Computed values

- amorphous Ga-Zn oxide (Ga:Zn = 1:1), O atom (neighbours Ga at 1.87 Å (which has 3 O), Ga at 1.90 Å (5 O), Zn at 1.99 Å (5 O), Zn at 2.44 Å (4 O); 2.66 Å from the defect) at an O vacancy (charge +1; the missing O was bonded to 1 Ga and 2 Zn; nearest metals Ga at 1.5 Å, Zn at 2.1 Å, Zn at 2.2 Å, Ga at 2.9 Å and Ga at 3.2 Å): HSE06 on r²SCAN geometries (remark: not checked against measurements; a learned potential made the glass; this form is never the stable one in HSE06) ¹⁷O a_iso -80.0 MHz, smallest-magnitude ¹⁷O A-tensor principal component -62.0 MHz, intermediate-magnitude principal value of the ¹⁷O hyperfine tensor -62.0 MHz, largest-magnitude ¹⁷O A-tensor principal component -117 MHz
- amorphous In-Ga-Zn oxide (In:Ga:Zn = 1:3:6), O atom (neighbours Ga at 1.86 Å (which has 4 O), Ga at 1.91 Å (3 O), Zn at 1.92 Å (4 O); 3.08 Å from the defect) at an O vacancy holding one H (charge 0; as H on metal; the missing O was bonded to 1 Ga and 3 Zn; nearest metals Ga at 1.8 Å, Zn at 1.9 Å, Zn at 2.4 Å, Zn at 2.7 Å and Ga at 2.9 Å): LAK on r²SCAN geometries (remark: not checked against measurements; a learned potential made the glass; it may ionize in a larger cell; this form is never the stable one in HSE06) ¹⁷O a_iso -120 MHz, smallest-magnitude ¹⁷O A-tensor principal component -107 MHz, intermediate-magnitude principal value of the ¹⁷O hyperfine tensor -107 MHz, largest-magnitude ¹⁷O A-tensor principal component -145 MHz
- amorphous In-Ga-Zn oxide (In:Ga:Zn = 4:2:3), O atom (neighbours Ga at 1.86 Å (which has 3 O), In at 2.10 Å (5 O), In at 2.32 Å (5 O), In at 2.54 Å (6 O); 2.24 Å from the defect) at an O vacancy (charge +1; the missing O was bonded to 2 In and 1 Ga; nearest metals Ga at 1.7 Å, In at 2.0 Å, In at 2.1 Å, In at 3.1 Å and Ga at 3.2 Å): r²SCAN (remark: not checked against measurements; a learned potential made the glass; this form is never the stable one in HSE06) ¹⁷O a_iso -69.4 MHz, smallest-magnitude ¹⁷O A-tensor principal component -59.9 MHz, intermediate-magnitude principal value of the ¹⁷O hyperfine tensor -60.6 MHz, largest-magnitude ¹⁷O A-tensor principal component -87.8 MHz
- amorphous phase of InGaZnO4 (270 K/ps quench), O atom (neighbours Zn at 1.91 Å (which has 3 O), Zn at 1.93 Å (4 O), Zn at 2.07 Å (4 O), In at 2.24 Å (5 O); 2.7 Å from the defect) at an O vacancy (charge +1; the missing O was bonded to 2 In, 1 Ga and 1 Zn; nearest metals Ga at 1.9 Å, Zn at 2.0 Å, In at 2.2 Å, In at 2.3 Å and Ga at 3.7 Å): r²SCAN (remark: not checked against measurements; a learned potential made the glass; it may ionize in a larger cell; this form is never the stable one in HSE06) ¹⁷O a_iso -67.9 MHz, smallest-magnitude ¹⁷O A-tensor principal component -63.1 MHz, intermediate-magnitude principal value of the ¹⁷O hyperfine tensor -63.6 MHz, largest-magnitude ¹⁷O A-tensor principal component -77.1 MHz
- amorphous In-Ga-Zn-O (In:Ga:Zn = 1:4:1), O atom (neighbours Ga at 1.82 Å (which has 3 O), Ga at 1.99 Å (5 O), In at 2.18 Å (5 O); 5.64 Å from the defect) at an O vacancy holding one H (charge 0; as H on metal; the missing O was bonded to 1 In, 1 Ga and 2 Zn; nearest metals Zn at 1.7 Å, Zn at 1.9 Å, Ga at 2.2 Å, In at 2.4 Å and Ga at 3.5 Å): LAK on r²SCAN geometries (remark: not checked against measurements; a learned potential made the glass; this form is never the stable one in HSE06) ¹⁷O a_iso -51.1 MHz, smallest-magnitude ¹⁷O A-tensor principal component -34.7 MHz, intermediate-magnitude principal value of the ¹⁷O hyperfine tensor -35.4 MHz, largest-magnitude ¹⁷O A-tensor principal component -83.2 MHz
- amorphous Ga-Zn oxide (Ga:Zn = 5:1), O atom (neighbours Ga at 1.84 Å (which has 4 O), Ga at 1.86 Å (4 O), Zn at 2.00 Å (4 O); H at 2.29 Å; 2.3 Å from the defect) at interstitial H (charge 0; as H on metal; nearest metals Zn at 1.9 Å, Ga at 2.2 Å, Ga at 2.8 Å, Ga at 2.9 Å and Ga at 3.0 Å): r²SCAN (remark: a learned potential made the glass; this form is never the stable one in HSE06) ¹⁷O a_iso -54.9 MHz, smallest-magnitude ¹⁷O A-tensor principal component -39.9 MHz, intermediate-magnitude principal value of the ¹⁷O hyperfine tensor -40.1 MHz, largest-magnitude ¹⁷O A-tensor principal component -84.8 MHz
- amorphous In-Ga-Zn-O (In:Ga:Zn = 1:3:2), O atom (neighbours Ga at 1.84 Å (which has 4 O), Ga at 1.88 Å (3 O), Zn at 2.03 Å (4 O), Zn at 2.37 Å (5 O); 2.85 Å from the defect) at an O vacancy (charge +1; the missing O was bonded to 1 In, 1 Ga and 2 Zn; nearest metals Ga at 1.6 Å, Zn at 1.8 Å, In at 2.6 Å, Zn at 2.8 Å and Ga at 3.4 Å): LAK on r²SCAN geometries (remark: not checked against measurements; a learned potential made the glass; this form is never the stable one in HSE06) ¹⁷O a_iso -54.0 MHz, smallest-magnitude ¹⁷O A-tensor principal component -43.3 MHz, intermediate-magnitude principal value of the ¹⁷O hyperfine tensor -43.5 MHz, largest-magnitude ¹⁷O A-tensor principal component -75.3 MHz
- amorphous In-Ga-Zn-O (In:Ga:Zn = 1:2:1), O atom (neighbours Zn at 2.06 Å (which has 4 O), Zn at 2.06 Å (4 O), In at 2.17 Å (5 O), In at 2.19 Å (5 O); 2.94 Å from the defect) at an O vacancy holding one H (charge 0; as H on metal; the missing O was bonded to 3 In and 1 Ga; nearest metals Ga at 2.2 Å, In at 2.4 Å, In at 2.5 Å, In at 2.6 Å and Zn at 3.1 Å): r²SCAN (remark: not checked against measurements; a learned potential made the glass; it may ionize in a larger cell; this form is never the stable one in HSE06) ¹⁷O a_iso -105 MHz, smallest-magnitude ¹⁷O A-tensor principal component -90.0 MHz, intermediate-magnitude principal value of the ¹⁷O hyperfine tensor -91.0 MHz, largest-magnitude ¹⁷O A-tensor principal component -134 MHz
- a-Ga-Zn-O (cation ratio Ga:Zn = 1:5), O atom (neighbours Ga at 1.83 Å (which has 3 O), Ga at 1.91 Å (4 O), Zn at 2.09 Å (5 O); 2.64 Å from the defect) at an O vacancy (charge +1; the missing O was bonded to 1 Ga and 2 Zn; nearest metals Ga at 1.8 Å, Zn at 1.8 Å, Zn at 1.8 Å, Zn at 3.1 Å and Zn at 3.4 Å): r²SCAN (remark: not checked against measurements; a learned potential made the glass; this form is never the stable one in HSE06) ¹⁷O a_iso -58.7 MHz, smallest-magnitude ¹⁷O A-tensor principal component -46.1 MHz, intermediate-magnitude principal value of the ¹⁷O hyperfine tensor -46.4 MHz, largest-magnitude ¹⁷O A-tensor principal component -83.7 MHz
- amorphous In-Ga-Zn-O (In:Ga:Zn = 2:1:3), O atom (neighbours Zn at 2.03 Å (which has 4 O), Zn at 2.09 Å (4 O), In at 2.20 Å (4 O), In at 2.20 Å (6 O); 4.89 Å from the defect) at an O vacancy holding one H (charge 0; as H on metal; the missing O was bonded to 2 In and 1 Zn; nearest metals Zn at 1.8 Å, In at 2.1 Å, In at 2.3 Å, In at 3.4 Å and Zn at 3.4 Å): LAK on r²SCAN geometries (remark: not checked against measurements; a learned potential made the glass; it may ionize in a larger cell; this form is never the stable one in HSE06) ¹⁷O a_iso -57.8 MHz, smallest-magnitude ¹⁷O A-tensor principal component -47.6 MHz, intermediate-magnitude principal value of the ¹⁷O hyperfine tensor -48.2 MHz, largest-magnitude ¹⁷O A-tensor principal component -77.6 MHz
- a-In-Ga-O (cation ratio In:Ga = 1:2), O atom (neighbours Ga at 1.82 Å (which has 4 O), Ga at 1.88 Å (4 O), In at 2.15 Å (4 O); 2.83 Å from the defect) at an O vacancy (charge +1; the missing O was bonded to 1 In and 3 Ga; nearest metals Ga at 2.1 Å, In at 2.1 Å, Ga at 2.2 Å, Ga at 2.4 Å and Ga at 3.2 Å): r²SCAN (remark: not checked against measurements; a learned potential made the glass; it may ionize in a larger cell; this form is never the stable one in HSE06) ¹⁷O a_iso -101 MHz, smallest-magnitude ¹⁷O A-tensor principal component -91.0 MHz, intermediate-magnitude principal value of the ¹⁷O hyperfine tensor -91.0 MHz, largest-magnitude ¹⁷O A-tensor principal component -119 MHz
- a-In-Ga-O (cation ratio In:Ga = 1:5), O atom (neighbours Ga at 1.86 Å (which has 4 O), Ga at 1.89 Å (5 O), In at 2.15 Å (4 O); 5.02 Å from the defect) at an O vacancy holding one H (charge 0; as H on metal; the missing O was bonded to 3 Ga; nearest metals Ga at 1.7 Å, Ga at 1.9 Å, Ga at 2.2 Å, In at 3.1 Å and Ga at 3.4 Å): HSE06 on r²SCAN geometries (remark: not checked against measurements; a learned potential made the glass; this form is never the stable one in HSE06) ¹⁷O a_iso -95.0 MHz, smallest-magnitude ¹⁷O A-tensor principal component -82.0 MHz, intermediate-magnitude principal value of the ¹⁷O hyperfine tensor -82.0 MHz, largest-magnitude ¹⁷O A-tensor principal component -121 MHz
- amorphous Ga-Zn oxide (Ga:Zn = 1:2), O atom (neighbours Ga at 1.78 Å (which has 3 O), Zn at 1.93 Å (4 O), Zn at 1.99 Å (4 O); 2.95 Å from the defect) at an O vacancy (charge +1; the missing O was bonded to 2 Ga and 1 Zn; nearest metals Ga at 1.7 Å, Ga at 1.7 Å, Zn at 2.2 Å, Zn at 2.7 Å and Zn at 3.6 Å): LAK on r²SCAN geometries (remark: not checked against measurements; a learned potential made the glass; this form is never the stable one in HSE06) ¹⁷O a_iso -23.1 MHz, smallest-magnitude ¹⁷O A-tensor principal component -11.3 MHz, intermediate-magnitude principal value of the ¹⁷O hyperfine tensor -11.7 MHz, largest-magnitude ¹⁷O A-tensor principal component -46.4 MHz
- amorphous In-Ga-Zn-O (In:Ga:Zn = 5:1:6), O atom (neighbours Zn at 1.96 Å (which has 4 O), In at 2.11 Å (6 O), Zn at 2.13 Å (5 O), In at 2.14 Å (4 O); 3.0 Å from the defect) at an O vacancy (charge +1; the missing O was bonded to 3 In and 1 Zn; nearest metals Zn at 1.8 Å, In at 2.3 Å, In at 2.5 Å, In at 2.8 Å and In at 2.9 Å): r²SCAN (remark: not checked against measurements; a learned potential made the glass; it may ionize in a larger cell; this form is never the stable one in HSE06) ¹⁷O a_iso -58.2 MHz, smallest-magnitude ¹⁷O A-tensor principal component -44.7 MHz, intermediate-magnitude principal value of the ¹⁷O hyperfine tensor -44.9 MHz, largest-magnitude ¹⁷O A-tensor principal component -84.9 MHz
- amorphous In-Ga-Zn-O (In:Ga:Zn = 1:1:4), O atom (neighbours Ga at 1.85 Å (which has 4 O), Zn at 1.93 Å (4 O), Zn at 1.95 Å (3 O); 3.22 Å from the defect) at an O vacancy (charge +1; the missing O was bonded to 4 Zn; nearest metals Zn at 1.8 Å, Zn at 1.9 Å, Zn at 2.0 Å, Zn at 2.3 Å and Ga at 3.5 Å): r²SCAN (remark: not checked against measurements; a learned potential made the glass; this form is never the stable one in HSE06) ¹⁷O a_iso -15.2 MHz, smallest-magnitude ¹⁷O A-tensor principal component -5.5 MHz, intermediate-magnitude principal value of the ¹⁷O hyperfine tensor -5.7 MHz, largest-magnitude ¹⁷O A-tensor principal component -34.5 MHz
- amorphous In-Ga-Zn-O (In:Ga:Zn = 3:2:1), O atom (neighbours Ga at 1.84 Å (which has 4 O), In at 2.15 Å (6 O), In at 2.22 Å (4 O); 5.13 Å from the defect) at an O vacancy (charge +1; the missing O was bonded to 1 In, 1 Ga and 1 Zn; nearest metals Zn at 2.1 Å, In at 2.4 Å, Ga at 2.4 Å, Ga at 2.6 Å and Zn at 3.2 Å): LAK on r²SCAN geometries (remark: not checked against measurements; a learned potential made the glass; this form is never the stable one in HSE06) ¹⁷O a_iso -43.3 MHz, smallest-magnitude ¹⁷O A-tensor principal component -29.5 MHz, intermediate-magnitude principal value of the ¹⁷O hyperfine tensor -30.0 MHz, largest-magnitude ¹⁷O A-tensor principal component -70.5 MHz
- amorphous In-Ga-Zn-O (In:Ga:Zn = 4:1:1), O atom (neighbours Ga at 1.87 Å (which has 4 O), Ga at 1.88 Å (3 O), In at 2.15 Å (5 O); 3.97 Å from the defect) at an O vacancy holding one H (charge 0; as H on metal; the missing O was bonded to 3 In and 1 Ga; nearest metals In at 2.1 Å, In at 2.4 Å, Ga at 2.6 Å, In at 3.0 Å and In at 3.0 Å): HSE06 on r²SCAN geometries (remark: not checked against measurements; a learned potential made the glass; this form is never the stable one in HSE06) ¹⁷O a_iso -44.8 MHz, smallest-magnitude ¹⁷O A-tensor principal component -33.4 MHz, intermediate-magnitude principal value of the ¹⁷O hyperfine tensor -34.1 MHz, largest-magnitude ¹⁷O A-tensor principal component -66.8 MHz
- amorphous In-Ga-Zn oxide (In:Ga:Zn = 3:1:1), O atom (neighbours Zn at 1.85 Å (which has 4 O), Zn at 1.93 Å (4 O), In at 2.12 Å (6 O); 2.59 Å from the defect) at interstitial H (charge 0; as H on metal; nearest metals Zn at 1.7 Å, In at 1.9 Å, In at 3.4 Å, In at 3.5 Å and Zn at 3.6 Å): r²SCAN (remark: a learned potential made the glass; the structure isn't a minimum in HSE06; this form is never the stable one in HSE06) ¹⁷O a_iso -29.2 MHz, smallest-magnitude ¹⁷O A-tensor principal component -8.0 MHz, intermediate-magnitude principal value of the ¹⁷O hyperfine tensor -8.2 MHz, largest-magnitude ¹⁷O A-tensor principal component -71.6 MHz
- a-In-Ga-O (cation ratio In:Ga = 1:1), O atom (neighbours Ga at 1.87 Å (which has 3 O), In at 2.26 Å (6 O), In at 2.27 Å (6 O), In at 2.39 Å (6 O); 2.6 Å from the defect) at an O vacancy (charge +1; the missing O was bonded to 1 In and 2 Ga; nearest metals Ga at 1.9 Å, Ga at 2.0 Å, In at 2.5 Å, In at 2.9 Å and Ga at 3.2 Å): HSE06 on r²SCAN geometries (remark: not checked against measurements; a learned potential made the glass; it may ionize in a larger cell; this form is never the stable one in HSE06) ¹⁷O a_iso -85.0 MHz, smallest-magnitude ¹⁷O A-tensor principal component -74.0 MHz, intermediate-magnitude principal value of the ¹⁷O hyperfine tensor -74.0 MHz, largest-magnitude ¹⁷O A-tensor principal component -107 MHz
- a-Ga2O3, O atom (neighbours Ga at 1.83 Å (which has 4 O), Ga at 1.84 Å (4 O), Ga at 1.90 Å (3 O); 2.99 Å from the defect) at an O vacancy holding one H (charge 0; as H on metal; the missing O was bonded to 4 Ga; nearest metals Ga at 1.6 Å, Ga at 2.0 Å, Ga at 2.2 Å, Ga at 2.2 Å and Ga at 3.3 Å): LAK on r²SCAN geometries (remark: not checked against measurements; a learned potential made the glass; it may ionize in a larger cell; this form is never the stable one in HSE06) ¹⁷O a_iso -106 MHz, smallest-magnitude ¹⁷O A-tensor principal component -97.0 MHz, intermediate-magnitude principal value of the ¹⁷O hyperfine tensor -97.0 MHz, largest-magnitude ¹⁷O A-tensor principal component -123 MHz
- a-In-Ga-O (cation ratio In:Ga = 3:1), O atom (neighbours In at 2.03 Å (which has 4 O), In at 2.07 Å (5 O), In at 2.20 Å (6 O); 2.48 Å from the defect) at an O vacancy (charge +1; the missing O was bonded to 2 In and 1 Ga; nearest metals Ga at 1.8 Å, In at 2.1 Å, In at 2.7 Å, In at 2.9 Å and In at 3.7 Å): r²SCAN (remark: not checked against measurements; a learned potential made the glass; this form is never the stable one in HSE06) ¹⁷O a_iso -27.3 MHz, smallest-magnitude ¹⁷O A-tensor principal component -18.3 MHz, intermediate-magnitude principal value of the ¹⁷O hyperfine tensor -18.6 MHz, largest-magnitude ¹⁷O A-tensor principal component -45.0 MHz
- a-In-Zn-O (cation ratio In:Zn = 5:1), O atom (neighbours In at 2.09 Å (which has 5 O), In at 2.17 Å (6 O), In at 2.22 Å (5 O); 3.27 Å from the defect) at an O vacancy (charge +1; the missing O was bonded to 3 In; nearest metals In at 2.3 Å, In at 2.4 Å, In at 2.8 Å, In at 3.0 Å and In at 3.2 Å): HSE06 on r²SCAN geometries (remark: not checked against measurements; a learned potential made the glass; it may ionize in a larger cell; this form is never the stable one in HSE06) ¹⁷O a_iso -52.9 MHz, smallest-magnitude ¹⁷O A-tensor principal component -42.4 MHz, intermediate-magnitude principal value of the ¹⁷O hyperfine tensor -43.7 MHz, largest-magnitude ¹⁷O A-tensor principal component -72.4 MHz
- a-In-Zn-O (cation ratio In:Zn = 1:1), O atom (neighbours Zn at 1.97 Å (which has 4 O), Zn at 1.99 Å (5 O), In at 2.21 Å (6 O), In at 2.29 Å (6 O); 2.65 Å from the defect) at interstitial H (charge 0; as H on metal; nearest metals Zn at 1.8 Å, Zn at 1.8 Å, Zn at 2.9 Å, Zn at 3.1 Å and In at 3.6 Å): r²SCAN (remark: a learned potential made the glass; this form is never the stable one in HSE06) ¹⁷O a_iso -17.8 MHz, smallest-magnitude ¹⁷O A-tensor principal component -4.7 MHz, intermediate-magnitude principal value of the ¹⁷O hyperfine tensor -4.8 MHz, largest-magnitude ¹⁷O A-tensor principal component -43.9 MHz
- a-In-Zn-O (cation ratio In:Zn = 2:1), O atom (neighbours Zn at 1.98 Å (which has 4 O), Zn at 2.03 Å (5 O), In at 2.21 Å (6 O), In at 2.30 Å (5 O); 2.4 Å from the defect) at interstitial H (charge 0; as H on metal; nearest metals Zn at 1.7 Å, In at 2.3 Å, Zn at 2.4 Å, Zn at 2.6 Å and In at 3.2 Å): LAK on r²SCAN geometries (remark: a learned potential made the glass; the structure isn't a minimum in HSE06; this form is never the stable one in HSE06) ¹⁷O a_iso -27.2 MHz, smallest-magnitude ¹⁷O A-tensor principal component -12.2 MHz, intermediate-magnitude principal value of the ¹⁷O hyperfine tensor -12.8 MHz, largest-magnitude ¹⁷O A-tensor principal component -56.5 MHz